[RPBE] PbO (lead(II) oxide) (space group I41/a, #88), (101) slab (remark: relaxed again to a c axis 10% longer than its try's): adsorption energy of H by RPBE = -0.18 eV
[RPBE] W2Si (space group P4/nmm, #129), (001) slab, slab: large: adsorption energy of H by RPBE = -0.40 eV, adsorption energy of Cl by RPBE = -1.05 eV, adsorption energy of H less that of Cl by RPBE = 0.65 eV